## hexagonal WC(10-10)/kesterite Cu2ZnGeTe4(001) interface
r²SCAN+rVV10 results
remark: this method failed a lab check: work of separation
interface separation energy: 1.25 J/m^2

## rhombohedral LiPb(01-12)/L21 Co2FeAl(110) interface
r²SCAN+rVV10 results
interface separation energy: 1.85 J/m^2
closest atomic contact across the interface: 2.53 Å
Φ(film) − Φ(substrate): -1.07 eV

## In(101) on B-ended MoB2(0001) (rhombohedral MoB2 structure)
r²SCAN+rVV10 results
work of interfacial separation per unit area: 1.57 J/m^2
work of adhesion (limited to the metal's work of cohesion): 1.03 J/m^2
Young's contact angle: 0 degrees
vertical distance across the interface: 2.38 Å

## Fm-3m LaSe(100) on I4/mmm NbGa3(001)
r²SCAN+rVV10 results
interface separation energy: 1.70 J/m^2
closest atomic contact across the interface: 3.02 Å
Φ(film) − Φ(substrate): -2.26 eV

## WC-type MoP(10-11)/tetragonal CdZnTe2(100) [zincblende (110)] interface
r²SCAN+rVV10 results
remark: this method failed a lab check: work of separation
interface separation energy: 1.57 J/m^2

## Ir(111)/rutile-structured IrO2(101) interface
r²SCAN+rVV10 results
work of interfacial separation per unit area: 2.70 J/m^2
work of adhesion (limited to the metal's work of cohesion): 2.70 J/m^2
Young's contact angle: 94 degrees
vertical distance across the interface: 1.71 Å

## tetragonal Ti5Si4(001)/tetragonal AlGaAs2(100) [zincblende (110)] interface
r²SCAN+rVV10 results
remark: this method failed a lab check: work of separation
interface separation energy: 1.73 J/m^2

## C40 TaGe2(0001)/rhombohedral Ca2PI(0001) interface
r²SCAN+rVV10 results
remark: this method failed a lab check: work of separation
interface separation energy: 0.43 J/m^2

## cubic Rb2PtCl6(110)/tetragonal Si3Ge(112) [diamond structure (110)] interface
r²SCAN+rVV10 results
interface separation energy: 0.65 J/m^2
closest atomic contact across the interface: 2.11 Å
interface dipole: 1.22 eV

## tetragonal Ba2SnO4(001)/tetragonal InGaAs2(001) [zincblende (100)] interface
r²SCAN+rVV10 results
interface separation energy: 1.00 J/m^2
closest atomic contact across the interface: 1.92 Å
interface dipole: -3.00 eV

## monoclinic ZrS3(001)/half-Heusler HoNiSb(110) interface
r²SCAN+rVV10 results
interface separation energy: 1.33 J/m^2
closest atomic contact across the interface: 2.23 Å
interface dipole: 1.27 eV

## orthorhombic BeSiN2(010)/triclinic CaGe2O5(100) interface
r²SCAN+rVV10 results
interface separation energy: 1.51 J/m^2
closest atomic contact across the interface: 1.66 Å
interface dipole: 0.83 eV